compound & space group & functional & result & expt. \\
\hline
2H-lead diiodide & #164 & HSE06 & theoretical minimum direct band gap 2.93 eV; theoretical band gap with SOC 2.04 eV; theoretical lowest direct energy gap with spin–orbit effects 2.04 eV & band gap = 2.3 eV, band gap = 2.32 eV (hexagonal, 298 K) \\
NaNpO3 & Cc & HSE06 & theoretical minimum direct band gap 2.94 eV & - \\
TaSe2 (tantalum(IV) selenide) & #6 & HSE06 & theoretical minimum direct band gap 0.59 eV & - \\
UCm2N4 & #55 & r²SCAN & theoretical minimum direct band gap 1.52 eV & - \\
VO(SeO3)·H2O & #2 & r2SCAN+U+rVV10 & theoretical minimum direct band gap 2.23 eV & - \\
Cs2KMnF6 & #139 & HSE06 & theoretical minimum direct band gap 3.60 eV & - \\
GeAsTe3 & #162 & GW (G0W0 from r2SCAN) & theoretical minimum direct band gap 0.83 eV; VBM quasiparticle weight Z 0.76; quasiparticle residue at the bottom of the conduction band 0.77; theoretical band gap with SOC 0.60 eV; theoretical lowest direct energy gap with spin–orbit effects 0.66 eV & - \\
C6H4Cu2N2S2 & #40 & HSE06 & theoretical minimum direct band gap 2.49 eV; theoretical band gap with SOC 2.49 eV & - \\
Li4Yb3Ge2N6 & #12 & HSE06 & theoretical minimum direct band gap 1.65 eV; theoretical band gap with SOC 1.14 eV; theoretical lowest direct energy gap with spin–orbit effects 1.14 eV & - \\
Ag2CuF4 & #65 & HSE06 & theoretical minimum direct band gap 2.89 eV & - \\
Ra2La2Fe4O11 & Cmmm & r2SCAN+U & theoretical minimum direct band gap 2.56 eV; theoretical band gap with SOC 2.29 eV & - \\
CaPtF6 (calcium hexafluoroplatinate(IV)) & #163 & HSE06 & theoretical minimum direct band gap 4.86 eV; theoretical band gap with SOC 4.71 eV; theoretical lowest direct energy gap with spin–orbit effects 4.71 eV & - \\
gunningite (ZnSO4·H2O) & - & GW (G0W0 from r2SCAN) & theoretical minimum direct band gap 8.11 eV; VBM quasiparticle weight Z 0.81; quasiparticle residue at the bottom of the conduction band 0.86; theoretical band gap with SOC 8.11 eV; theoretical lowest direct energy gap with spin–orbit effects 8.11 eV & - \\
RbCu2(SO4)2(OH)·H2O & Cm & HSE06 & theoretical minimum direct band gap 4.14 eV & - \\
BaSrMnTe3 & Pnma & HSE06 & theoretical minimum direct band gap 2.08 eV; theoretical band gap with SOC 1.98 eV & - \\
Ag2MgCrF7 weberite & - & HSE06 & theoretical minimum direct band gap 3.96 eV & - \\